Task: estimate the CCSD(T)//ωB97X-D3(BJ) result for gaseous TiCl2(NH3) (name: amminedichlorotitanium) (remark: not checked against measurements).
Answer: ionization energy without geometry relaxation 7.13 eV, adiabatic ionization potential 6.76 eV and vertical electron affinity EA_v 0.40 eV